Simulation summary

crystal	symmetry	case	method	remark	Mo 3d BE shift vs. defect-free bulk in the initial-state approximation (single atom 3.6 Å from the defect centre, higher-valued of 2 environments at this distance) [eV]	initial-state S 2p BE shift vs. the perfect crystal (avg. of 2 atoms, 4.1 Å from defect center) [eV]	initial-state S 2p BE shift vs. the perfect crystal (avg. of 2 atoms, 4.2 Å from defect center) [eV]	initial-state S 2p core-level binding energy shift relative to the pristine crystal for an atom 4.7 Å from the defect center [eV]	initial-state S 2p BE shift vs. the perfect crystal (avg. of 2 atoms, 5.1 Å from defect center) [eV]	initial-state S 2p core-level binding energy shift relative to the pristine crystal for an atom 5.2 Å from the defect center [eV]
molybdenite (molybdenum disulphide)	P6₃/mmc	F_S-P_S complex, 2H polytype, experimental lattice constants, charge state 0	r2SCAN	such values missed their lab check, which had only other elements	0.35	0.09	-0.07	0.08	0.17	-0.12